Calculated properties

PdAg (11-20) surface (space group P-6m2), d_slab = 7.0 Å
functional: DFT-r2SCAN
density of states within about 0.2 eV of the Fermi energy: 0.512 states/eV per atom